Simulation summary

AuAgS2 in C2/m by DFT-HSE06 (remark: doubtful: it includes the strain energy of another functional's geometry) -> heat of formation -0.06 eV/atom